DFT results

Compound; Symmetry; System; Functional; Remark; Result
InGaZnO4; P2/m; phosphorus substitutional on oxygen (P(O)), Ga and Zn ordered in rows, charge +2, spin 1/2, on the O site with 2 Ga and 2 Zn at a mean 2.03 Å, about C1 symmetry, nucleus: O with 1 P at 1.61 Å and 1 In at 2.20 Å, 1.61 Å from the atom with the most spin; HSE06; this charge is never the stable one; "principal ¹⁷O hyperfine value (smallest in size) -2.88 MHz; principal ¹⁷O hyperfine value (middle in size) -3.29 MHz; principal ¹⁷O hyperfine value (largest in size) -61.2 MHz; core-polarization part of the isotropic ¹⁷O hyperfine coupling 15.8 MHz"
a-InZnO (In:Zn = 1:3); -; "O atom (neighbours Zn at 1.84 Å (which has 3 O), Zn at 2.00 Å (4 O), Zn at 2.04 Å (4 O), Zn at 2.06 Å (4 O); 2.66 Å from the defect) at an O vacancy holding two H (charge +1; as two H on metals; the missing O was bonded to 4 Zn; nearest metals Zn at 1.7 Å, Zn at 2.0 Å, Zn at 2.5 Å, Zn at 3.2 Å and Zn at 3.5 Å)"; LAK on r²SCAN geometries; "a learned potential made the glass; the structure isn't a minimum in HSE06; this form is never the stable one in HSE06"; "net s spin on the atom (in its PAW sphere) 0.002 electrons; net p spin on the atom (in its PAW sphere) 0.066 electrons"
[MoO2(C3H3O4)(OH)(H2O)] in aqueous solution; -; "distorted octahedral, singlet, ligand bound by 2 carboxyl O, protonated at carboxyl O; ligand, in any protonation state: malonate"; ωB97M-V/SMD//B3LYP-D4 with no outer waters; -; "lowest Wiberg bond order from Mo to the ligand's carboxyl O 0.22; highest Wiberg bond order from Mo to the ligand's carboxyl O 0.38; lowest Wiberg bond order from Mo to oxo 1.75; highest Wiberg bond order from Mo to oxo 1.80; Wiberg bond order from Mo to hydroxide 0.84; Wiberg bond order from Mo to water 0.18"
WF6(ads) on clean Pd(111); -; molecularly adsorbed at 0.95 per nm²; rev-vdW-DF2; the same calculation in r2SCAN+rVV10 missed its lab check; adsorption energy (negative if bound) -0.33 eV
three-reactant thermal ALD of rhodium on the Rh(111) facet, with a [RhCl(PF3)2]2 dose, then an O2 dose, then a H2 dose; -; doses: 10 Pa for 2 s then 100 Pa for 10 s then 100 Pa for 10 s, with 5 s purges; a mean-field microkinetic model on r²SCAN+rVV10//rev-vdW-DF2 (worse than guessing on published processes); "this model missed its lab check; the slab's lower magnetic state isn't used"; highest temperature of the ALD window (scanned from 50 to 400 °C) 400 °C
elementary step MoOBr2* + * → MoBr2* + O* on Mo5Si3(110) with Si termination; -; -; harmonic transition-state theory on rev-vdW-DF2; "this method missed its lab check on barriers; the saddle has no imaginary mode on a rigid slab; the barrier may be too low, as DFT didn't follow the whole path"; "log10 of the forward rate constant in s⁻¹ (200 °C) 11.3; log10 of the forward rate constant in s⁻¹ (300 °C) 11.6; log10 of the forward rate constant in s⁻¹ (400 °C) 11.9; log10 of the backward rate constant in s⁻¹ (300 °C, per site at unit coverages) 5.3"
Si dangling bond (backed by two Si and one Ge) with added F near the interface of SiO2 on Si0.75Ge0.25(110) strained to Si; -; Si0.75Ge0.25 side of interface 2, d = 0.9 Å; r2SCAN; "one site in one model; the site was built around H, so may be tight; a lower structure may be missing; not checked against measurements"; "binding energy (positive if bound) relative to interstitial F 9.5 Å into the Si0.75Ge0.25 (Fermi level at the VBM of Si0.75Ge0.25) 2.59 eV; binding energy (positive if bound) relative to interstitial F 9.5 Å into the Si0.75Ge0.25 (Fermi level at mid-gap of Si0.75Ge0.25) 2.86 eV; binding energy (positive if bound) relative to interstitial F 9.5 Å into the Si0.75Ge0.25 (Fermi level at the CBM of Si0.75Ge0.25) 2.66 eV"
monoclinic (P21/c) ZrO2 with S on 3.12% of the anion sites; -; Zr32O62S2 supercell, cell shape and volume relaxed to zero stress; r²SCAN+rVV10; -; "mean static permittivity (at fixed strain) 21.2; lowest principal static permittivity (at fixed strain) 17.3; middle principal static permittivity (at fixed strain) 22.1; highest principal static permittivity (at fixed strain) 24.0"
an isolated pair of neutral Ni and Ga atoms; -; lowest electronic state found, relative to the separate atoms; scalar-relativistic LDA; not checked against measurements; interaction energy (2 Å apart) -3.247 eV
the aqueous cleavage of the Si-Si bond of SiH(OH)-SiH2 in the ring SiH(OH)(SiH2)4 (a cluster model of amorphous silicon) by OH⁻; -; 3 further explicit waters, etchant at 1 mol/L, direct path with no adduct; ωB97M-V/SMD//B3LYP-D4; "this method missed its lab check; a lower path may exist"; "Gibbs energy barrier at 25 °C (largest rise from the reactants or any minimum reached first) 75.2 kJ/mol; log10 of the Eyring rate per bond in s⁻¹ (25 °C, 1 mol/L of etchant) -0.4; log10 of the second-order Eyring rate constant per bond in L mol⁻¹ s⁻¹ (25 °C, dilute limit) 2.3"
the reaction CNH2* → NH2* + C* on Ru/Si-terminated CsCl-type RuSi(110); -; -; rev-vdW-DF2; not checked against measurements; reaction energy (each species adsorbed separately) 0.41 eV
an isolated pair of neutral Sr and Ag atoms; -; lowest electronic state found; scalar-relativistic r²SCAN; -; "energy of the next electron configuration found above the lowest (1.4 Å apart) 0.28 eV; energy of the next electron configuration found above the lowest (1.5 Å apart) 0.11 eV; energy of the next electron configuration found above the lowest (1.6 Å apart) 0.05 eV; energy of the next electron configuration found above the lowest (1.8 Å apart) 0.34 eV; energy of the next electron configuration found above the lowest (2 Å apart) 0.61 eV; energy of the next electron configuration found above the lowest (2.2 Å apart) 0.85 eV"
gaseous AlCl(NiPr2)⁺; -; singlet, cation of: chloro(diisopropylamido)aluminium; ωB97X-D3(BJ); -; "Al-Cl distance 2.021 Å; Al-N distance 1.716 Å; Cl-Al-N angle 168 degrees"
a free-standing (001) film of 6 cation layers cut from polar orthorhombic (Pca21) Hf0.5Zr0.5O2; -; polar axis c, Hf and Zr in alternate planes, at -1.5% biaxial strain, with 1 × (OH⁻ added on the positive face and H⁺ added on the negative face) per 26 Å² cell; HSE06 on r²SCAN+rVV10 geometries; "not checked against measurements; sensitive to the arrangement of H; the k-mesh can miss a band edge"; "electron affinity (from the bulk band edge, polarization's positive face) 1.79 eV; electron affinity (from the bulk band edge, polarization's negative face) 2.18 eV"
SiClI3 adsorbed on RhSi(011) (MnP type, b < a < c setting) with Si termination; -; -; detailed balance with unit sticking on rev-vdW-DF2; "this method missed its lab check on binding energies; some starts fell apart, so it may be short-lived"; "log10 of the desorption rate constant in s⁻¹ (200 °C) 7.4; log10 of the desorption rate constant in s⁻¹ (300 °C) 9.0; log10 of the desorption rate constant in s⁻¹ (400 °C) 10.1"
N on O's site in amorphous In-Ga-Zn oxide (In:Ga:Zn = 1:2:1); -; at an O site originally bonded to Ga at 1.84 Å, Ga at 1.87 Å, Zn at 2.33 Å; r2SCAN; "a learned potential made the glass; not checked against measurements, and a related check on crystals missed; the RPA puts such levels lower in energy; one site in one model"; transition level below conduction band (+1/-1) 0.74 eV
bare Ru(0001); -; Si atom (bonded to O and 3 C) of intact adsorbed SiMe3(OEt), coverage 0.99 per nm²; PBEsol ΔSCF on r²SCAN+rVV10 geometries; "its lab check passed, but had no case like this; at best metastable, as a reacted form is lower; the hole is probably overscreened in this small cell"; core-level Si 2p3/2 binding energy (from the Fermi level, calibrated to one measured line) 101.17 eV
the gas-phase oxidative addition Ru(CO)3 + Si2H6 → Ru(SiH3)2(CO)3; -; -; collision theory for hard spheres 5 Å across; "not checked against measurements; no saddle was found, and the real rate may be far lower; may be far slower at low pressure"; "log10 of an upper bound on the rate constant in cm³ molecule⁻¹ s⁻¹ (100 °C, high-pressure limit) -9.5; log10 of an upper bound on the rate constant in cm³ molecule⁻¹ s⁻¹ (200 °C, high-pressure limit) -9.4; log10 of an upper bound on the rate constant in cm³ molecule⁻¹ s⁻¹ (300 °C, high-pressure limit) -9.4; log10 of an upper bound on the rate constant in cm³ molecule⁻¹ s⁻¹ (400 °C, high-pressure limit) -9.4"
GaP; F-43m; carbon on a gallium site at an antiphase domain boundary lying on (110), after in-plane sliding from the ideal configuration, defect charge +1, with respect to the same defect in the bulk; HSE06 on r²SCAN geometries (VASP); "not checked against measurements; the reference site may not be converged"; "site energy (0.9 Å from the fault's middle, beside 3 P and 1 Ga) -0.839 eV; site energy (2.9 Å from the fault's middle, beside 4 P) 0.226 eV"
strained Si(001)-2x1:H (−1.5% in-plane, negative for compression); -; neutral P atom on Si's site, cell cross-section 2.29 nm² parallel to the surface; r²SCAN+rVV10; -; "mean length of the P atom's bonds to the host (in the sixth atomic layer) 2.33 Å; mean length of the P atom's bonds to the host (in the ninth atomic layer) 2.33 Å; mean length of the P atom's bonds to the host (in the top atomic layer, without that site's H) 2.31 Å"
reaction Ni(iPr-dad)2* + O* → Ni(CH3CH(CH3)NCHCHNC(CH3)CH3)(iPr-dad)* + OH* on Ni(111); -; iPr-dad: 1,4-diisopropyl-1,4-diazabutadiene; harmonic transition-state theory on r²SCAN+rVV10//rev-vdW-DF2; "the same calculation in rev-vdW-DF2 missed its lab check on barriers; its magnetic state may differ from rev-vdW-DF2's; a lower minimum lies just before the saddle"; "log10 of the forward rate constant in s⁻¹ (200 °C, per site at unit coverages) 11.1; log10 of the forward rate constant in s⁻¹ (300 °C, per site at unit coverages) 11.1; log10 of the forward rate constant in s⁻¹ (400 °C, per site at unit coverages) 11.1"
low-cristobalite SiO2(101) carrying 4.9 single silanol (≡Si–OH) sites per nm²; -; etch step (*O)3Si(NH2) + HF(g) + H2O(g) → (*O)2SiF(NH2) + *OH + H2O(g) (HF breaking the Si-O back bond, with H2O as the proton's relay), computational cell spanning 1.63 nm² in the surface plane; RPBE//r²SCAN+rVV10; "r2SCAN+rVV10 missed its lab check on barriers; a better way to the gas may need less"; overall barrier (largest rise from any state to a later one, desorption included) 1.58 eV
free pair of neutral fluorine and magnesium atoms; -; most stable electronic state found within the spin-unrestricted approach; scalar-relativistic r²SCAN; the basis may hold a barely bound electron too tightly; net number of unpaired spins (0.125 Å apart) 1
the reaction CH3CH(CH3)NHCCH* → CH3CH(CH3)NCCH* + H* on Co/Si-terminated CoSi(100); -; -; harmonic transition-state theory on optB88-vdW//rev-vdW-DF2; the same calculation in rev-vdW-DF2 missed its lab check on barriers; "log10 of the forward rate constant in s⁻¹ (200 °C) 6.0; log10 of the forward rate constant in s⁻¹ (300 °C) 7.2; log10 of the forward rate constant in s⁻¹ (400 °C) 8.1; log10 of the backward rate constant in s⁻¹ (300 °C, per site at unit coverages) 6.8; log10 of the reaction probability per collision from the gas (300 °C) 0.0"